DFT results

Compound, Space group, Case, Theory, Remark, Result
Zn₂GeSiP₄, I4̄, "neutral V_Si center, silicon chemical potential at its upper limit", r2SCAN meta-GGA, ends as P on Si's site beside a vacancy of P, net magnetic moment change Δμ 0.0 μB
Bi2WO4(TeO3)2, C2/c, Te on W's site, r²SCAN+rVV10 with HSE06 band edges, -, transition level ε(+1/0) measured from the VBM 0.40 eV; transition level ε(+1/0) measured down from the CBM 3.50 eV; transition level ε(0/-2) measured from the VBM 2.32 eV; transition level ε(0/-2) measured down from the CBM 1.59 eV